DFT results

According to r2SCAN+rVV10 on r2SCAN geometries, an added Sn atom in a-Si₂N₂O (net charge 0, mean of the cells) (remark: not checked against measurements; a learned potential made the glass; the guest binds to a flaw of the glass in some cells; an electronic state is unsure) has a ΔE‡ for 10 Å migration from the lowest-energy site of 4.46 eV.
At the RPBE ΔSCF on r2SCAN+rVV10 geometries level, a C atom (in C8H24N4Ta; bonded to 3 H and N; one of 8 alike) of the adsorbed product of the step Ta(NMe2)5 → Ta(NMe2)4* + NMe2* on pristine W(110) (adsorption density 0.88 nm⁻²) (remark: not checked against measurements; the product may have lower forms) shows a C 1s XPS chemical shift vs. C bonded to 3 H and N in gas-phase Ta[N(CH3)2]5 (adsorbate-free surface work function added) of -0.23 eV.
According to r²SCAN, a defect pair of a S-on-N substitution and a Ga-on-Al substitution (S_N–Ga_Al) in wurtzite aluminum nitride in P6₃mc (most stable geometry for each charge state) (remark: not checked against measurements) has a charge-state -1 relaxation volume, Fermi level pinned to the valence band edge of 20.1 Å^3, an Ω_rel for q = -1 with E_F at the conduction-band minimum of 13.3 Å^3, a slope of defect formation energy vs. (001) biaxial tensile strain, charge state -1, Fermi level at VBM of -425 meV/%, a strain sensitivity of the defect formation energy under [100] uniaxial tensile stress, signed minimum over orientations (q = -1, Fermi level at VBM) of -157 meV/% and a max. dE_f/dε over orientations (uniaxial stress ∥ [100], tensile ε > 0, q = -1, E_F = E_VBM) of -149 meV/%.
According to r²SCAN, the recoil ejection of Zn from the surface of initially bare wurtzite ZnO(10-10), then modified (O replaced by 2 F: 0.7 per nm²) (kick along the outward normal to the Zn atom, which has 2 Zn-O and 2 Zn-F bonds to the surface and lies 1.36 Å below the highest atom, 1.34 nm² cell at 0 K) has a mean Zn–O anchoring bond length, pre-kick of 1.94 Å, a mean Zn–F anchoring bond length, pre-kick of 2.00 Å, a net Bader charge of the kicked zinc atom prior to recoil of 1.36 e, a mean partial charge from Bader analysis on the fluorine attached to it before momentum transfer of -0.76 e and a mean partial charge from Bader analysis on the oxygen attached to it before momentum transfer of -1.26 e.
At the HSE level, Ge dangling-bond defect of the Ge_2O≡Ge type near the interface of SiO₂ on Ge(001) (0.6 Å into the Ge from interface 1, total charge 0, reaction: Ge• + HCl → Ge-Cl + H) (remark: one path at one site in one model; the released atom ends up bonded, not free; an end point may not be fully relaxed; may include a change elsewhere in the stack; the path dips below its start; not checked against measurements) shows an energy of reaction (final minus initial state) of 0.60 eV.
At the r²SCAN level, interstitial O near the interface of amorphous HfO2 on amorphous In2O3 (1.7 Å into the amorphous HfO2 from interface 2, bonded to 2 In + 1 O at charge +2, bonded to 2 Hf + 1 In at charge -2, Fermi level at the VBM of amorphous In2O3, against O2 molecules) (remark: one site in one model; includes a wider rearrangement of the stack; the defect moves or rebonds away from this site; not converged with the cell's size; not checked against measurements) shows an E_f (q = -2) of 2.48 eV.
At the B2GP-PLYP-D3(BJ)//ωB97X-D3(BJ) level, the gas-phase ion-pair formation e⁻ + CuF(hfac) → Cu(hfac)⁺ + F⁻ + e⁻ (hfac: hexafluoroacetylacetonato) (remark: not checked against measurements) shows a thermodynamic energy threshold E_thr at 0 K of 9.34 eV.
According to HSE, Y on Si's site in 3C-SiC in F-43m (charge +1, 2 unpaired electrons) (remark: from a small supercell, whose images affect the defect strongly) has a smallest eigenvalue of the on-site force-constant matrix of Y of 15.5 eV/Å², a middle eigenvalue of the on-site force-constant matrix of Y of 17.2 eV/Å² and an on-site force constant of Y along the stiffest direction of 18.7 eV/Å².